Q: What does RPA@r2SCAN give for ordered Sc0.25Al0.75N (Amm2, orthorhombic) (C2-ordered)?
A: The configurational energy (Amm2 ordering taken as zero) is -0.320 meV atom⁻¹.